Q: What does r2SCAN give for the (001) surface of SmBO3 (P-1) (ending in 2 O over Sm)?
A: The surface energy γ is 0.77 J/m².

Q: What does r2SCAN give for the (10-10) surface of La3FeAlS7 (P63) (ending in half a plane of Fe over S)?
A: The surface energy γ is 0.65 J/m².

Q: What does r2SCAN give for the (110) surface of MoO3 (Pna21) (ending in 2 O over Mo2O3)?
A: The surface energy γ is 0.29 J/m².

Task: estimate the r2SCAN result for the (021) surface plane of β-magnesium sulfate (outermost layer 0.5 O (out of MgSO2), subsurface half a layer of O, half a layer of O, MgSO1.5 (out of MgSO2) and O).
Answer: surface energy γ 0.54 J/m²

Q: What does r2SCAN+rVV10 give for the (010) surface of Ag2SnTeS2 (Cmc21) (ending in 2 Ag over 2 S)?
A: The surface energy γ is 0.36 J/m².

Q: What does r2SCAN give for the (10-11) surface plane of lithium niobite (LiNbO2) (outermost layer half a layer of Li, subsurface Nb)?
A: The surface energy γ is 1.95 J/m².

Q: What does r2SCAN give for the (110) surface plane of perovskite-type LuRh3B (outermost layer half a layer of Rh, subsurface LuRhB)?
A: The surface energy γ is 2.30 J/m².

Task: estimate the r2SCAN+rVV10 result for the (001) surface plane of C2H3KS3 (P2_1/c, no. 14) (outermost layer S, subsurface H).
Answer: surface energy γ 0.19 J/m²

Task: estimate the r2SCAN result for the (101) surface plane of YSbF8 (P2_1/m, no. 11) (outermost layer 2 F, subsurface 2 F and F).
Answer: surface energy γ 0.20 J/m²

Task: estimate the r2SCAN+rVV10 result for the (010) surface of HgCN2 (P21/c) (ending in CN2 over Hg).
Answer: surface energy γ 0.56 J/m²

Task: estimate the r2SCAN result for the (10-11) surface plane of Na2GeTeO6 (P-31c, no. 163) (outermost layer O, subsurface Na).
Answer: surface energy γ 0.95 J/m²

Task: estimate the r2SCAN+rVV10 result for the (10-2) surface plane of Cu(O2)F3 (P2/m, no. 10) (outermost layer half a layer of Cu, subsurface OF).
Answer: surface energy γ 0.41 J/m²

Q: What does r2SCAN give for the (10-11) surface plane of BaAg2S2 (P-3m1, no. 164) (outermost layer Ag, subsurface S)?
A: The surface energy γ is 0.29 J/m².

Q: What does r2SCAN give for the (0001) surface plane of LaMg2Al9 (R-3m, no. 166) (outermost layer half a layer of Al, subsurface Mg)?
A: The surface energy γ is 1.02 J/m².

Task: estimate the r2SCAN result for the (20-1) surface of Sc2FeSi2 (C2/m) (ending in Sc over ScSi).
Answer: surface energy γ 1.28 J/m²

Task: estimate the r2SCAN result for the (110) surface plane of Ni2AlO4 (Fd-3m, no. 227) (outermost layer half a layer of NiO2, subsurface NiAlO2).
Answer: surface energy γ 1.76 J/m²